crystal & space group & theory & remark & density of states within about 0.2 eV of the Fermi level [states/eV per atom] \\
\hline
InB4P5 & R3m & LDA & doubtful & 0.160 \\